DFT results

Within PBEsol + Landauer transport, Cu at the symmetric Σ5 (210)[001] tilt GB in W (bcc) (replacing W, 1.11 solute atoms per nm²) (remark: the same calculation in r2SCAN missed its lab check on pure metals' clean boundaries; may not be converged) is found to have a change in specific resistance relative to the clean grain boundary of 0 fΩ m², a specific resistance of 1.33 fΩ m², a mean electron reflectivity of 55.4 % and a Landauer–Büttiker conductance per unit area of 0.4167 ×10¹⁵ S/m². Mn at the Σ9 (114)[1-10] symmetric tilt grain boundary in fcc Ir (replacing Ir, 0.8 solute atoms per nm²) was studied in LDA + Landauer transport (remark: the same calculation in r2SCAN missed its lab check on pure metals' clean boundaries; a lower structure may exist; what a magnetic solute adds depends strongly on the functional; may not be converged), where its change in specific resistance relative to the clean grain boundary equals 0.027 fΩ m², its specific resistance equals 0.566 fΩ m², its mean electron reflectivity equals 53.9 % and its Landauer–Büttiker conductance per unit area equals 0.9529 ×10¹⁵ S/m². the Ni-containing symmetric tilt CSL boundary Σ13 (320)[001] in fcc-Cu (replacing Cu, 1.45 solute atoms per nm²) was studied in LAK + Landauer transport (remark: the same calculation in r2SCAN missed its lab check on pure metals' clean boundaries; the solute hardly binds there; the solute's site lies off the boundary plane; may not be converged), where its change in specific resistance relative to the clean grain boundary equals 0.023 fΩ m², its specific resistance equals 0.144 fΩ m², its mean electron reflectivity equals 14.3 % and its Landauer–Büttiker conductance per unit area equals 0.9959 ×10¹⁵ S/m².